Simulation summary

We ran r2SCAN on Rb$_{2}$AgRuF$_{6}$ [Fm$\bar{3}$m] and found that its formation enthalpy is -2.2 eV atom⁻¹.